At the r2SCAN+rVV10 level, AlPoI (Pmn21) shows a magnetic moment of 0.0 μB/atom.
According to r2SCAN meta-GGA, Y2WIr3 (R-3m) has a magnetic moment of 0.0 μB/atom.
According to r2SCAN meta-GGA, AgReN2 (P-6m2) has a magnetic moment of 0.0 μB/atom.
At the r2SCAN meta-GGA level, Ni3ReTe8 (P-3m1) shows a magnetic moment of 0.0 μB/atom.
At the r2SCAN meta-GGA level, RuTaO5 (P2/c) shows a magnetic moment of 0.0 μB/atom.
At the r2SCAN meta-GGA level, Na3LiSi3B9 (R-3m) shows a magnetic moment of 0.0 μB/atom.
According to DFT (PBEsol), copper(I) selenide (P43212) has a magnetic moment of 0.0 μB/atom.
According to r2SCAN meta-GGA, Y4Zr4N7 (P2/m) has a magnetic moment of 0.0 μB/atom.
According to r2SCAN meta-GGA, AgNb2Se4 (Cm) has a magnetic moment of 0.0 μB/atom.
According to r2SCAN meta-GGA, Sc3BiAs (Pnma) (remark: the magnetic order is undecided) has a magnetic moment of 0.1 μB/atom.
At the r2SCAN meta-GGA level, Sn5Te6 (R-3m) shows a magnetic moment of 0.0 μB/atom.
At the r2SCAN+rVV10 level, GeSi7C8 (F-43m) shows a magnetic moment of 0.0 μB/atom.